Crystal; Space group; Method; Mass density [g/cm^3]; Energy above the convex hull of competing phases [meV/atom]; Cohesive energy [eV atom⁻¹]
LaSr12Ba4AsS16; P-1, triclinic; r2SCAN+rVV10; 3.97; 26; 5.03
Cd5Hg5Te2Se2S6; I-4, tetragonal; r2SCAN+rVV10; 6.55; 39; 2.42